| Formula | Case | Method | Remark | Ru 3d5/2 CLS relative to the substrate component [eV] |
|---|---|---|---|---|
| clean RuAl(110) slab | surface Ru atom (bonded to 6 Al and 4 Ru, and to C and Mg of the adsorbate; 0.2 Å above the adsorbate-free surface's top heavy atom; one of 2 alike) beside intact adsorbed MgCp2, at a coverage of 1.00/nm² | PBEsol ΔSCF on r2SCAN+rVV10 geometries | its lab check passed, but had no case like this; partly dissociated, with a bond stretched by over 18%; at best metastable, as a reacted form is lower | 0.13 |